Simulation summary

We ran PBEsol on r2SCAN+rVV10 geometries on a free-standing (011) film of 8 cation layers cut from polar orthorhombic (Pca21) ZrO2 (polar axis c, with 1 NH3 taken up on each face per 38 Å² cell) (remark: not checked against measurements; it may have no barrier to the lower form; sensitive to the arrangement of H; only metastable) and found that its vacuum level offset ΔE_vac (positive polar face minus negative polar face) is -1.78 eV. When a free-standing (111) film of 5 cation layers cut from polar orthorhombic (Pca21) HfO2 (polar axis c, with 2 H2O taken up on each face and 1 × (H⁺ taken off on the positive face and H⁺ added on the negative face) per 45 Å² cell) is calculated with PBEsol on r2SCAN+rVV10 geometries (remark: not checked against measurements; sensitive to the arrangement of H), the vacuum level offset ΔE_vac (positive polar face minus negative polar face) is -0.32 eV. We ran PBEsol on r2SCAN+rVV10 geometries on a free-standing (001) film of 6 cation layers cut from polar orthorhombic (Pca21) Hf0.5Zr0.5O2 (polar axis c, Hf and Zr in alternate planes, 1×2 cell, with 1 × (OH⁻ added on the positive face and H⁺ added on the negative face) per 53 Å² cell) (remark: not checked against measurements; sensitive to the arrangement of H) and found that its vacuum level offset ΔE_vac (positive polar face minus negative polar face) is 0.99 eV.